- O1 Rb1 Tl1 (C2/m, monoclinic), neutral oxygen self-interstitial (O_i), cell size N_atoms = 36: r2SCAN meta-GGA largest atomic shift in the host crystal 0.235 Å
- MgZrSi2O7 (C2), neutral H interstitial, 33-atom cell: r2SCAN meta-GGA largest atomic shift in the host crystal 0.740 Å
- Al1 Au4 (I4/m, tetragonal), neutral hydrogen interstitial (H_i), cell size N_atoms = 25: DFT (PBEsol) largest atomic shift in the host crystal 0.075 Å
- BaGeAs2O8 (C2/m), neutral Ge interstitial, 36-atom cell: HSE06 hybrid DFT largest atomic shift in the host crystal 1.511 Å
- As1 Te1 Y1 (P4/nmm, tetragonal), neutral yttrium-on-tellurium antisite (YTe), cell size N_atoms = 48: r2SCAN meta-GGA largest atomic shift in the host crystal 0.683 Å
- Ba2 Bi1 O6 Yb1 (R-3, rhombohedral), neutral hydrogen interstitial (H_i), cell size N_atoms = 30: r2SCAN meta-GGA largest atomic shift in the host crystal 0.316 Å
- RbAgO2 (Pmmm), neutral Ag interstitial, 32-atom cell: r2SCAN meta-GGA largest atomic shift in the host crystal 0.255 Å
- MgRuAs (Pnma), neutral O interstitial, 24-atom cell: r2SCAN meta-GGA largest atomic shift in the host crystal 0.308 Å
- Cs2SeCl6 (Fm-3m), neutral Cs interstitial, 36-atom cell: r2SCAN meta-GGA largest atomic shift in the host crystal 2.042 Å
- W3SnS7Se (P3m1), neutral F interstitial, 36-atom cell: r²SCAN+rVV10 largest atomic shift in the host crystal 0.138 Å
- Bi5 Sr8 Zn1 (I-4, tetragonal), neutral bismuth self-interstitial (Bi_i), cell size N_atoms = 28: r2SCAN meta-GGA (remark: doubtful: a label or description may not fit the structure that was computed) largest atomic shift in the host crystal 2.995 Å
- Hf1 Pt2 S8 Sn1 (P1, triclinic), neutral sulfur self-interstitial (S_i), cell size N_atoms = 24: r²SCAN+D3(BJ) largest atomic shift in the host crystal 1.068 Å
- LaYPd4Al2 (P-6m2), neutral Pd interstitial, 32-atom cell: r2SCAN meta-GGA largest atomic shift in the host crystal 2.898 Å
- CaNiGa4 (Pmma), neutral Ca interstitial, 24-atom cell: DFT (PBEsol) largest atomic shift in the host crystal 0.831 Å
- In2MnZr2S6 (C2/m), neutral Cu interstitial, 33-atom cell: r2SCAN meta-GGA (remark: not the ground state) largest atomic shift in the host crystal 0.250 Å
- B4 In1 P1 Sb4 (I-4, tetragonal), neutral antimony self-interstitial (Sb_i), cell size N_atoms = 30: r2SCAN meta-GGA largest atomic shift in the host crystal 1.785 Å
- O1 Sc2 Y2 (P4/mmm, tetragonal), neutral scandium-on-yttrium antisite (ScY), cell size N_atoms = 30: r2SCAN meta-GGA largest atomic shift in the host crystal 0.077 Å
- Ni7Zn (Fm-3m), neutral O interstitial, 32-atom cell: DFT (PBEsol) largest atomic shift in the host crystal 0.118 Å
- Y2Pd6P3 (P31m), neutral P interstitial, 33-atom cell: r2SCAN meta-GGA largest atomic shift in the host crystal 0.245 Å
- Ca1 F6 In1 V1 (P312, trigonal), neutral neon interstitial (Ne_i), cell size N_atoms = 27: DFT (PBEsol) largest atomic shift in the host crystal 0.156 Å
- Bi1 P1 Sc2 (R-3m, rhombohedral), neutral hydrogen interstitial (H_i), cell size N_atoms = 28: r2SCAN meta-GGA largest atomic shift in the host crystal 0.154 Å
- Mg1 Pb2 S4 Sn1 (P-1, triclinic), neutral magnesium self-interstitial (Mg_i), cell size N_atoms = 32: r2SCAN meta-GGA largest atomic shift in the host crystal 0.813 Å
- Mo1 Rh7 (Fm-3m, cubic), neutral carbon interstitial (C_i), cell size N_atoms = 32: r2SCAN meta-GGA largest atomic shift in the host crystal 0.132 Å
- HfPt4Se10 (P-3m1), neutral Se interstitial, 45-atom cell: r²SCAN+D3(BJ) largest atomic shift in the host crystal 0.716 Å